| Crystal | Symmetry | Theory | Result |
|---|---|---|---|
| orthorhombic IrGaAl2 | Cmcm | DFT-r2SCAN | nearest neighbours (Ir–Ga) 2.50 Å; nearest neighbours (Ir–Al) 2.54 Å |
| NaLi2TiCl6 | P1 | r²SCAN+U | magnetic moment 0.10 μB per atom |
| orthorhombic La2PdZn5 | Cmcm | DFT-r2SCAN | electrons per atom (filled shells, Zn 3d) 10; band centre from the Fermi level (filled shells, Zn 3d) -7.35 eV |
| tetragonal ScCu2Zn9 | I4_1/amd | DFT-r2SCAN | unscreened plasma energy of free electrons 4.25 eV; least unscreened plasma energy over polarisations 3.70 eV; lowest plasmon 12.57 eV; plasmonic quality −ε1/ε2 at 633 nm 0.18; sunlight absorbed by an opaque piece 35 %; daylight through a 10 nm film 17 % |
| CaSeO4 | Cmce | DFT-r2SCAN | mean Bader charge (Ca) 1.68 e; mean Bader charge (Se) 3.00 e; mean Bader charge (O) -1.17 e |
| monoclinic MgAmSi2O6 | C2/c | DFT-r2SCAN | volume 11.7 Å³ per atom |
| Pd6Pt2Al | P42/mnm | DFT-r2SCAN | interband ε2 (0.5 eV) 100; interband ε2 (0.75 eV) 63; interband ε2 (1 eV) 43; interband ε2 (1.25 eV) 33; interband ε2 (1.5 eV) 28; interband ε2 (2 eV) 18 |
| tetragonal Co5Zn4 | I4/mmm | DFT-r2SCAN | magnetic moment 0.89 μB per atom |